## orthorhombic calcium zirconium trioxide, Cl substitutional on O, Wyckoff 4c, x = 0.46, y = 0.25, z = 0.61, in the chemical potential limit that most favors the defect
r2SCAN with HSE06 band edges results
remark: further charges may be stable
formation energy (charge +1, Fermi level at VBM): -2.44 eV
formation energy (charge 0, Fermi level at VBM): 2.97 eV

## monoclinic dysprosium sesquioxide, (100) facet, outermost layer O, subsurface Dy, from the bulk band edges
hybrid DFT (HSE06) results
remark: 4f levels left out
electron affinity (EA): 0.70 eV

## La3Cu3Sb4 (space group I-43d), Te on Sb's site, in the growth that favours it most
r2SCAN with HSE06 band edges results
formation energy with the Fermi level at midgap: 0.53 eV

## C-type scandium sesquioxide, H at an interstitial site complexed with a Sc-site vacancy
PBE0 results
remark: the host may rearrange around v_Sc–H_i(+2); the host may rearrange around v_Sc(+1)
E$_{bind}$ (V$_\text{Sc}$[1+] + H$_\text{i}$[1+] ⇌ (V$_\text{Sc}$–H$_\text{i}$)[2+], positive means attraction): 0.88 eV

## BaAl$_2$Se$_4$ (space group #125), (100) facet, outermost layer 2 Se, subsurface BaAl$_2$
r2SCAN+rVV10 results
specific surface energy: 0.36 J/m²

## wurtzite gallium monophosphide (space group #186), S substitutional on P
hybrid DFT (HSE06) results
(1+/0) CTL above the VBM: 2.14 eV
(1+/0) CTL below the CBM: 0.02 eV
measured: GaP (phase not stated): defect level above the valence band = 2.2437 eV (for S, 4.2 K, donor, free-to-bound luminescence); GaP (zincblende, F-43m): defect level below the conduction band = 0.104 eV (for S, donor, P site)

## AgZnInSe$_3$ (space group #8), Zn-on-Ag antisite
r2SCAN+rVV10 with HSE06 band edges results
(1+/0) CTL above the VBM: 0.94 eV
(1+/0) CTL below the CBM: 0.01 eV

## alpha-aluminum(III) oxide, N substitutional on O
hybrid DFT (HSE06) results
zero-phonon line (ZPL) for electron capture at q = 0: 5.12 eV
Franck–Condon shift for electron capture at charge 0: 1.62 eV
average phonon energy for electron capture in charge state 0: 82 meV
HR factor S, lower limit (e⁻ capture, charge state 0): 19.8
classical electron capture barrier for charge state 0: 1.90 eV
emission maximum assuming radiative electron capture by a center of charge 0: 3.51 eV

## SrTiO$_3$ (strontium titanium trioxide) (space group #167), (10$\bar{1}$4) facet, outermost layer O, subsurface SrTiO, from the bulk band edges
hybrid DFT (HSE06) results
electron affinity (EA): 3.75 eV
measured: SrTiO3 (Pm-3m): electron affinity = 3.9 eV

## Al3TbCl12 (space group P3112), (10-10)-oriented surface, outermost layer 2 Cl, subsurface 2 Cl (out of TbCl2), 2 Al, 2 Cl, 2 Cl, 2 Cl and Tb2Cl6, from the bulk band edges
r2SCAN+rVV10 results
remark: 4f levels left out
VBM depth below vacuum: 8.70 eV

## InTe (indium(II) telluride) (space group #166), Se substitutional on Te, in the growth environment that most promotes this defect
r2SCAN+rVV10 with HSE06 band edges results
formation energy with the Fermi level at midgap: 0.09 eV

## CuSnF$_6$ (space group #2)
DFT (r2SCAN) results
formation energy from the elements: -2.38 eV per atom

## Li$_2$In (space group #63), (110) facet, outermost layer Li, subsurface Li and In
DFT (r2SCAN) results
specific surface energy: 0.59 J/m²

## SnGeTe$_2$ (space group #160), self-localized hole
r2SCAN+rVV10 results
remark: no self-trapped carrier was found
trapping energy E$_{trap}$: 0.00 eV

## rutile titanium(IV) oxide, H at an interstitial site complexed with a Ti-site vacancy
DFT (r2SCAN) results
remark: sensitive to the host's soft mode; the host may rearrange around v_Ti–H_i(+1)
(1+/3-) CTL above the VBM: 0.26 eV

## LaIrO$_3$ (space group #62), (010) facet, outermost layer a half layer of Ir, subsurface O, from the bulk band edges
DFT (r2SCAN) results
electron affinity (EA): 4.27 eV